With an independent-particle absorption spectrum (r2SCAN, shifted to G0W0's gap), we obtain for ordered GeTe0.5Se0.5 (P63mc) a linear absorption coefficient at a wavelength of 1064 nm of 8.94 per μm, a birefringence at 1064 nm of 1.506, a real part of the complex refractive index at 1064 nm of 5.01 and a computed optical absorption edge minus bandgap of 0.58 eV.
Calculations on ordered Ta0.5Nb0.5TeI (Cm) (gap: HSE06, wavelength: 1064, thickness: 500) with r2SCAN+rVV10 with independent particles and HSE06's gap (remark: on HSE06's gap) yield a linear absorption coefficient at a wavelength of 1064 nm of 30.23 per μm and a maximum theoretical power conversion efficiency (PCE) of a solar absorber layer 500 nm thick of 29.4 %.